trigonal CdZnSe2 (space group P3m1, no. 156), (11-20) surface plane, 4.1 Å film by r2SCAN meta-GGA -> E_surf 0.3 J m-2
rhombohedral Hg2PBr (space group R3m, no. 160), (11-20) surface plane, 6.5 Å film by PW91 (remark: doubtful: it includes the strain energy of another functional's geometry) -> E_surf 0.1 J m-2
ZnHgTe2 (space group R3m), (11-20) surface, 6.8 Å film by PBE+D3(BJ) (remark: doubtful: it includes the strain energy of another functional's geometry) -> E_surf 0.3 J m-2
rhombohedral CdZnO2 (space group R3m, no. 160), (11-20) surface plane, 5.1 Å film by r2SCAN meta-GGA -> E_surf 0.9 J m-2
monoclinic PdSeS (space group P21/c, no. 14), (010) surface plane, 5.7 Å film by vdW-DF2 (remark: doubtful: it includes the strain energy of another functional's geometry) -> E_surf 0.5 J m-2
NiCuAl (space group I4mm), (100) surface, 5.8 Å film by DFT-LDA (remark: doubtful: it includes the strain energy of another functional's geometry) -> E_surf 2.3 J m-2
orthorhombic FeNiB2 (space group Amm2, no. 38), (010) surface plane, 8.8 Å film by DFT (PBE) -> E_surf 2.9 J m-2
tetragonal AuSn3 (space group P4/mmm, no. 123), (110) surface plane, 4.2 Å film by DFT-LDA (remark: doubtful: it includes the strain energy of another functional's geometry) -> E_surf 0.7 J m-2